Calculations on the Si-N bond-breaking step in wet etching of SiCN (modeled by the Si(CH3)(NH2)2-NHSiH3 cluster) by liquid water (model with 3 extra explicit waters, reacting associatively in pure water) with LC-ωPBE-D3(BJ)/SMD//B3LYP-D4 (remark: this method missed its lab check) yield a complexation free energy at 25 °C (reactant complex minus separated reactants) of 9.5 kJ mol⁻¹, a ΔG_TS1 relative to the sum of the isolated reactants (Si–O bond making, T = 25 °C) of 72.9 kJ mol⁻¹, a G(first intermediate, adduct) − G(separated reactants) at 25 °C of -5.2 kJ mol⁻¹, a Gibbs free energy of the second transition state (H transfer) relative to the separated reactants at 25 °C of 34.5 kJ mol⁻¹, a ΔG(IM2) relative to isolated reactants (adduct, T = 25 °C) of 27.6 kJ mol⁻¹ and a Gibbs energy of the third reaction intermediate (adduct) minus the summed Gibbs energies of the individual reactants at 25 °C of 13.3 kJ mol⁻¹.

With RPBE//rev-vdW-DF2, we obtain for cyclo[C(CH2)CHCHCHCH] adsorbed on Rh(111) (remark: the same calculation in rev-vdW-DF2 missed its lab check on binding energies) a harmonic ΔG_ads at 200 °C, 10 Pa of -0.51 eV, a harmonic ΔG_ads at 300 °C, 10 Pa of -0.22 eV and a harmonic ΔG_ads at 400 °C, 10 Pa of 0.07 eV.

Calculations on the etch step (*N)2SiF2 + CF4(g) → (*N)SiF3 + *N(CF3) (CF4 breaking the Si-N back bond; once the site has reacted with 1 HF) on non-crystalline Si3N4 with areal densities of 4.3 fluorine atoms/nm² and 4.3 NH groups/nm² (1.16 nm² slab cell, reaction at the Si with starting bonds of 1.58 and 1.58 Å to F and 1.72 and 1.74 Å to N, of which the 1.72 Å one is cleaved) with HSE06-D3(BJ)//r2SCAN+rVV10 (remark: r2SCAN+rVV10 missed its lab check on barriers; its edge-sharing tetrahedra may be unusually reactive; one patch of a glass that a learned potential made; one site of one small amorphous model; the surface is metastable, as it has a lower form) yield an Ea (from the adsorbed state) of 4.00 eV, a TS energy relative to isolated reactants of 3.75 eV, a reverse activation barrier of 4.44 eV and an overall reaction barrier, taken as the greatest climb from any state to one after it of 4.00 eV.

Calculations on a Zn atom (bonded to 4 O; 3.99 Å from the defect) at an O vacancy (charge +2; the missing O was bonded to 2 Ga and 1 Zn; nearest metals Zn at 1.6 Å, Ga at 2.3 Å, Ga at 2.3 Å, Ga at 2.6 Å and Ga at 3.2 Å) in amorphous-phase InGaZnO4 with r2SCAN (remark: such values missed their lab check; a learned potential made the glass) yield a C_Q(⁶⁷Zn) of 23.1 MHz and an asymmetry parameter of the nuclear quadrupole interaction of 0.38.

Calculations on the gas-phase reaction cyclo[CH(SiI3)CHCHCHCH] → cyclo[CHCHCHCHCHI] + SiI2 with ωB97M(2)//PBE0-D3(BJ) (remark: the same calculation in ωB97M-V missed its lab check on main-group barriers; the saddle lies below the separated products) yield a ΔH‡_298 (single step) of 262.8 kJ mol⁻¹.

Calculations on an In atom (bonded to 3 C, and to O of the surface) of intact adsorbed InEt3 on hydroxylated (0001) surface of α-Al2O3 with a bridging OH density of 15.3 nm⁻² (at a coverage of 0.73/nm²) with r2SCAN ΔSCF on r2SCAN+rVV10 geometries (remark: its lab check passed, but had no case like this; its calibration, in a metal, may not carry over) yield an In 3d5/2 BE (vs. E_vac of the adsorbate-free surface, one-point calibration to experiment) of 448.19 eV.

With r2SCAN+rVV10, we obtain for the reaction SiH2Cl2(g) → SiH2Cl* + Cl* (dissociative adsorption; SiH2Cl goes to the N atom and Cl to the Ga atom) at two bonded surface atoms (bare Ga and bare N) on bare (11-20) face of GaN (simulation cell of area 1.14 nm²) a change in zero-point energy upon adsorption, before any reaction of 0.02 eV and a zero-point correction to the reaction energy (from the separated reactants to the product) of 0.03 eV.

With ωB97M-V//ωB97X-D3(BJ), we obtain for gaseous FeBr2(CO)2⁻ (quartet, anion of: dibromodicarbonyliron) an electronic energy of the doublet relative to the quartet of 0.49 eV.